r2SCAN run on Nb6AgBi (Pm-3) finished: shear modulus = 21 GPa, Young's modulus = 60 GPa
r2SCAN run on CsSc3Zr2N6 (P-3m1) finished: shear modulus = 100 GPa, Young's modulus = 250 GPa